First-principles data

With AM05, we obtain for Bi2OSr4 (space group I4/mmm) a highest Γ-point phonon frequency of the simulation cell of 271.2 cm^-1.
With HSE06, we obtain for Hg4Mg2S3Se3 (space group P1) a highest Γ-point phonon frequency of the simulation cell of 336.0 cm^-1 and an alloy formation enthalpy from the Imm2 parent compounds MgHg2S3 and MgHg2Se3 of -3.010 meV/atom.